DFT results

compound & space group & functional & remark & E$_{mix}$ (ref. MgSe and MgTe, both Fm$\bar{3}$m) [meV atom⁻¹] \\
\hline
Mg2TeSe & P4/mmm & PET-OMat-S (machine-learned potential) & - & 52.17 \\
Mg4Te3Se & Pm-3m & r2SCAN & doubtful: the cell and its end members may not have kept one structure & 40.74 \\